Q: What does r²SCAN+rVV10 give for Al (110) [Fm-3m] on AgInTe2 (110) [I-42d] (remark: this method failed a lab check: work of separation)?
A: The work of separation per unit area is 0.851 J/m^2.

Task: estimate the r2SCAN meta-GGA result for Mo3Si on Ga2AsP (110).
Answer: specific interfacial energy 1.44 J/m^2

Q: What does r²SCAN+rVV10 give for Co2Si (100) [Pnma] on InTaO4 (010) [P2/c]?
A: The minimum distance across the interface d_min is 1.82 Å and the interface dipole potential step ΔV is -0.317 eV.

Q: What does r²SCAN+rVV10 give for a (102) slab of chalcopyrite AlAs2Ga?
A: The γ_surf is 0.92 J/m^2.

Q: What does r²SCAN+rVV10 with HSE06 band edges give for R-3m AgScO2(01-12) on P3121 Se(10-10)?
A: The ΔE_v (AgScO2 relative to Se) is -0.375 eV and the ΔE_c (AgScO2 relative to Se) is 1.57 eV.

Task: estimate the r²SCAN+rVV10 result for Pt (111) [Fm-3m] on Pm (0001) [P6_3/mmc].
Answer: work of separation per unit area 4.79 J/m^2, minimum distance across the interface d_min 2.65 Å and work function of Pt minus that of Pm 2.53 eV

Task: estimate the r²SCAN+rVV10 with HSE06 band edges result for a WSeTe/MoTe2 heterobilayer (remark: this method failed a lab check: barrier for holes).
Answer: ΔE_v (MoTe2 relative to WSeTe) -0.371 eV

Task: estimate the r²SCAN+rVV10 with HSE06 band edges result for Al2O3 (100) [C2/m] contacted by Na (110) [Im-3m] (remark: this method failed a lab check: a barrier's change between two metals on one substrate).
Answer: n-type Schottky barrier 1.03 eV and p-type Schottky barrier 5.61 eV